Computed values

Formula, Symmetry, System, Method, Remark, Result
cubic yttrium oxide, Ia-3, Ge-Ge pair (GeY–GeY), DFT (r2SCAN), -, binding energy (positive if they attract) (Ge_Y(+1) + Ge_Y(+1) → Ge_Y–Ge_Y(+2)) 0.42 eV; binding energy (positive if they attract) (Ge_Y(-1) + Ge_Y(+1) → Ge_Y–Ge_Y(0)) 1.08 eV; binding energy (positive if they attract) (Ge_Y(-1) + Ge_Y(-1) → Ge_Y–Ge_Y(-2)) 0.18 eV
zinc-blende SiGe, -, "Sb-B pair (SbSi–BSi), ordered arrangement of the alloy atoms", hybrid DFT (HSE06), B_Si(-1) can rearrange into a lower defect, binding energy (positive if they attract) (B_Si(-1) + Sb_Si(+1) → B_Si–Sb_Si(0)) 0.36 eV
theta-alumina, -, Mg-Ga pair (MgAl–GaAl), PBE0, -, binding energy (positive if they attract) (Ga_Al(0) + Mg_Al(+1) → Ga_Al–Mg_Al(+1)) -0.01 eV; binding energy (positive if they attract) (Ga_Al(0) + Mg_Al(0) → Ga_Al–Mg_Al(0)) -0.01 eV; binding energy (positive if they attract) (Ga_Al(0) + Mg_Al(-1) → Ga_Al–Mg_Al(-1)) -0.01 eV
monoclinic HfO2, P21/c, S on O's site next to interstitial Li, DFT (r2SCAN), some electrons of S_O–Li_i(0) may be the host's own; a level of S_O–Li_i may be missing, binding energy (positive if they attract) (S_O(0) + Li_i(0) → S_O–Li_i(0)) 0.23 eV